TiPt7Ge2 (I4/mmm) / r2SCAN meta-GGA / average atomic basin volume of titanium from Bader analysis 8.8 Å^3 / average atomic basin volume of platinum from Bader analysis 18.4 Å^3 / average atomic basin volume of germanium from Bader analysis 11.2 Å^3
RuRh4In5 (P4/mmm) / r2SCAN meta-GGA / average atomic basin volume of ruthenium from Bader analysis 17.9 Å^3 / average atomic basin volume of rhodium from Bader analysis 18.0 Å^3 / average atomic basin volume of indium from Bader analysis 14.9 Å^3
Au2RuBr6 (C2/c) / r²SCAN+rVV10 / average atomic basin volume of gold from Bader analysis 26.9 Å^3 / average atomic basin volume of ruthenium from Bader analysis 14.1 Å^3 / average atomic basin volume of bromine from Bader analysis 30.8 Å^3
TiPd3In2 (Cmmm) / r2SCAN meta-GGA / average atomic basin volume of titanium from Bader analysis 9.9 Å^3 / average atomic basin volume of palladium from Bader analysis 19.2 Å^3 / average atomic basin volume of indium from Bader analysis 17.1 Å^3
LiTlZnSe2 (C2/m) / r2SCAN meta-GGA / average atomic basin volume of lithium from Bader analysis 3.6 Å^3 / average atomic basin volume of thallium from Bader analysis 32.0 Å^3 / average atomic basin volume of zinc from Bader analysis 14.7 Å^3 / average atomic basin volume of selenium from Bader analysis 35.2 Å^3
V2F7 (P21) / r²SCAN+U / average atomic basin volume of vanadium from Bader analysis 7.4 Å^3 / average atomic basin volume of fluorine from Bader analysis 14.2 Å^3
C16H15ClN4O2 (P-1) / r²SCAN+rVV10 / average atomic basin volume of carbon from Bader analysis 8.9 Å^3 / average atomic basin volume of hydrogen from Bader analysis 6.2 Å^3 / average atomic basin volume of oxygen from Bader analysis 18.0 Å^3 / average atomic basin volume of nitrogen from Bader analysis 11.9 Å^3 / average atomic basin volume of chlorine from Bader analysis 31.4 Å^3
Ca3ScSn12 (P4/mmm) / r2SCAN meta-GGA / average atomic basin volume of calcium from Bader analysis 14.4 Å^3 / average atomic basin volume of scandium from Bader analysis 13.6 Å^3 / average atomic basin volume of tin from Bader analysis 29.9 Å^3
dittmarite-type KMgPO4·H2O / r2SCAN meta-GGA / average atomic basin volume of potassium from Bader analysis 19.7 Å^3 / average atomic basin volume of magnesium from Bader analysis 4.7 Å^3 / average atomic basin volume of hydrogen from Bader analysis 1.7 Å^3 / average atomic basin volume of phosphorus from Bader analysis 2.8 Å^3 / average atomic basin volume of oxygen from Bader analysis 15.7 Å^3
Ti3Zn2Ga2 (Cmmm) / r2SCAN meta-GGA / average atomic basin volume of titanium from Bader analysis 12.0 Å^3 / average atomic basin volume of zinc from Bader analysis 15.9 Å^3 / average atomic basin volume of gallium from Bader analysis 19.4 Å^3
LaPdAg4 (F-43m) / r2SCAN meta-GGA / average atomic basin volume of lanthanum from Bader analysis 21.2 Å^3 / average atomic basin volume of palladium from Bader analysis 23.2 Å^3 / average atomic basin volume of silver from Bader analysis 18.6 Å^3
Ca3Br5Cl (Cmmm) / r²SCAN+rVV10 / average atomic basin volume of calcium from Bader analysis 13.7 Å^3 / average atomic basin volume of bromine from Bader analysis 42.2 Å^3 / average atomic basin volume of chlorine from Bader analysis 36.5 Å^3
Zr2Zn2In (Cmmm) / r2SCAN meta-GGA / average atomic basin volume of zirconium from Bader analysis 16.9 Å^3 / average atomic basin volume of zinc from Bader analysis 17.6 Å^3 / average atomic basin volume of indium from Bader analysis 25.2 Å^3
ScZrRhZn (F-43m) / r2SCAN meta-GGA / average atomic basin volume of scandium from Bader analysis 10.8 Å^3 / average atomic basin volume of zirconium from Bader analysis 15.0 Å^3 / average atomic basin volume of rhodium from Bader analysis 26.3 Å^3 / average atomic basin volume of zinc from Bader analysis 19.0 Å^3
BaCuP (P-6m2) / r2SCAN meta-GGA / average atomic basin volume of barium from Bader analysis 26.0 Å^3 / average atomic basin volume of copper from Bader analysis 17.2 Å^3 / average atomic basin volume of phosphorus from Bader analysis 26.5 Å^3
ordered Hf0.25Ti0.75As (P3m1) / r2SCAN meta-GGA / average atomic basin volume of hafnium from Bader analysis 13.9 Å^3 / average atomic basin volume of titanium from Bader analysis 10.4 Å^3 / average atomic basin volume of arsenic from Bader analysis 24.5 Å^3
BaAl2 (C2/m) / r2SCAN meta-GGA / average atomic basin volume of barium from Bader analysis 30.6 Å^3 / average atomic basin volume of aluminum from Bader analysis 28.4 Å^3
ZrW4Mo5 (P4/mmm) / r2SCAN meta-GGA / average atomic basin volume of zirconium from Bader analysis 14.2 Å^3 / average atomic basin volume of tungsten from Bader analysis 16.7 Å^3 / average atomic basin volume of molybdenum from Bader analysis 16.3 Å^3
La2Pd4GaGe3 (P-4m2) / r2SCAN meta-GGA / average atomic basin volume of lanthanum from Bader analysis 21.7 Å^3 / average atomic basin volume of palladium from Bader analysis 20.4 Å^3 / average atomic basin volume of gallium from Bader analysis 15.7 Å^3 / average atomic basin volume of germanium from Bader analysis 17.9 Å^3
Tl3RuO7 (Pbam) / r2SCAN meta-GGA / average atomic basin volume of thallium from Bader analysis 16.1 Å^3 / average atomic basin volume of ruthenium from Bader analysis 9.6 Å^3 / average atomic basin volume of oxygen from Bader analysis 12.4 Å^3
Cs2SrMnCl6 (Fm-3m) / r²SCAN+U+rVV10 / average atomic basin volume of cesium from Bader analysis 38.9 Å^3 / average atomic basin volume of strontium from Bader analysis 17.7 Å^3 / average atomic basin volume of manganese from Bader analysis 11.0 Å^3 / average atomic basin volume of chlorine from Bader analysis 33.0 Å^3
GeS2 (P42/nmc) / r²SCAN+rVV10 / average atomic basin volume of germanium from Bader analysis 12.8 Å^3 / average atomic basin volume of sulfur from Bader analysis 26.8 Å^3
Ni5CuZn4 (P4/mmm) / r2SCAN meta-GGA / average atomic basin volume of nickel from Bader analysis 11.8 Å^3 / average atomic basin volume of copper from Bader analysis 11.0 Å^3 / average atomic basin volume of zinc from Bader analysis 11.0 Å^3
C4H7N9 (P21/c) / r²SCAN+rVV10 / average atomic basin volume of carbon from Bader analysis 7.3 Å^3 / average atomic basin volume of hydrogen from Bader analysis 5.7 Å^3 / average atomic basin volume of nitrogen from Bader analysis 12.7 Å^3
Cu4Au3Al (Immm) / r2SCAN meta-GGA / average atomic basin volume of copper from Bader analysis 11.5 Å^3 / average atomic basin volume of gold from Bader analysis 20.0 Å^3 / average atomic basin volume of aluminum from Bader analysis 6.8 Å^3
HfTi5N6 (C2/m) / r2SCAN meta-GGA / average atomic basin volume of hafnium from Bader analysis 10.1 Å^3 / average atomic basin volume of titanium from Bader analysis 7.9 Å^3 / average atomic basin volume of nitrogen from Bader analysis 11.5 Å^3
MnFe2Rh (I-4m2) / r2SCAN meta-GGA / average atomic basin volume of manganese from Bader analysis 10.9 Å^3 / average atomic basin volume of iron from Bader analysis 11.8 Å^3 / average atomic basin volume of rhodium from Bader analysis 17.3 Å^3
ErSCl (Pmmn) / r²SCAN+rVV10 / average atomic basin volume of erbium from Bader analysis 14.6 Å^3 / average atomic basin volume of sulfur from Bader analysis 30.1 Å^3 / average atomic basin volume of chlorine from Bader analysis 32.2 Å^3
Sc3ZnGa3 (C2/m) / r2SCAN meta-GGA / average atomic basin volume of scandium from Bader analysis 12.6 Å^3 / average atomic basin volume of zinc from Bader analysis 18.6 Å^3 / average atomic basin volume of gallium from Bader analysis 25.1 Å^3
Y3MgPd4 (P4/mmm) / r2SCAN meta-GGA / average atomic basin volume of yttrium from Bader analysis 15.0 Å^3 / average atomic basin volume of magnesium from Bader analysis 6.7 Å^3 / average atomic basin volume of palladium from Bader analysis 27.4 Å^3
CaMg3Pt (P21/m) / r2SCAN meta-GGA / average atomic basin volume of calcium from Bader analysis 15.0 Å^3 / average atomic basin volume of magnesium from Bader analysis 17.4 Å^3 / average atomic basin volume of platinum from Bader analysis 47.8 Å^3
YZr4O9 (P1) / r2SCAN meta-GGA / average atomic basin volume of yttrium from Bader analysis 12.2 Å^3 / average atomic basin volume of zirconium from Bader analysis 10.7 Å^3 / average atomic basin volume of oxygen from Bader analysis 13.0 Å^3